Q: What does WC give for Cd$_{4}$Zn$_{3}$S$_{6}$Se in R3m, No. 160?
A: The electron band mass is 0.12 mₑ.

Task: estimate the r2SCAN result for MoCo$_{3}$ in P-6m2, No. 187 (remark: doubtful).
Answer: m$_{L}$ (most magnetic element) 0.102 μ_B